PBEsol run on Co6WTa (space group No. 187), platinum substitutional on cobalt (Pt_Co) (site 1 of 2), 8.33% Pt doping finished: D(E) averaged from about 0.4 eV below to about 0.4 eV above E_F = 0.844 states/eV per atom, spin polarization P close to the Fermi level = -8.47 %, total spin magnetic moment of the cell = 2.84 Bohr magnetons, highest spin magnetic moment among all atomic sites = 0.333 Bohr magnetons
LDA run on HfSSe (space group No. 10), two-dimensional structure, number of layers: 2 finished: CBM effective mass = 0.33 m0
PBE+D3 run on Sb2As2Se3Te3 (space group No. 8), bismuth substitutional on selenium (Bi_Se) (site 1 of 3), 1/9 substitution (remark: doubtful: it includes the strain energy of another functional's geometry) finished: energy of substitution = 1.44 eV
r2SCAN run on ScYO3 (space group No. 11), (010)-oriented surface, film 3.7 angstroms in thickness finished: valence band maximum below the vacuum level = 5.49 eV